HISS gives Fe₆In₅Pb (Immm) (remark: doubtful: it includes the strain energy of another functional's geometry) an energy of mixing from FeIn and FePb in the P6/mmm structure of -13.33 meV/atom.